Computed values

| formula | case | method | remark | result |
|---|---|---|---|---|
| α-cristobalite SiO2(101) with 4.9 single silanols per nm² | reaction O-H* + Si2H6 → O-SiH2(SiH3)* + H2 (first ligand exchange), 1.63 nm² cell | r2SCAN+rVV10 | charges from the smooth valence density | Bader charge of the reacting O atom at the transition state -1.55 e; Bader charge of the reacting Si atom at the transition state 2.07 e |
| amorphous Al2O3 with 7.2 OH per nm² | reaction O-H* + HfCl4 → O-HfCl3* + HCl at a full inhibitor layer of acetylacetone (enol) (bound by Hacac + OH* → C5H7O2* + H2O; 3.6 per nm²), 1.11 nm² cell | r2SCAN+rVV10 | one patch of a glass that a learned potential made; the slab has a lower form | Bader charge of the reacting O atom at the transition state -1.54 e; Bader charge of the reacting H atom at the transition state 0.40 e; Bader charge of the reacting Hf atom at the transition state 2.52 e; Bader charge of the reacting Cl atom at the transition state -0.40 e |
| amorphous HfO2 with 6.7 OH per nm² | reaction O-[C3H9Si]* + Hf(NMe2)4 → O-Hf(NMe2)3* + [C3H9Si]NMe2 (Hf(NMe2)4 = tetrakis(dimethylamido)hafnium) at a full inhibitor layer of methoxytrimethylsilane (bound by SiMe3(OMe) + H* → SiC3H9* + CH4O; 2.5 per nm²), less one molecule per cell,, 1.19 nm² cell | r2SCAN+rVV10 | one patch of a glass that a learned potential made | Bader charge of the reacting O atom at the transition state -1.39 e; Bader charge of the reacting Si atom at the transition state 2.94 e; Bader charge of the reacting Hf atom at the transition state 2.49 e; Bader charge of the reacting N atom at the transition state -1.42 e |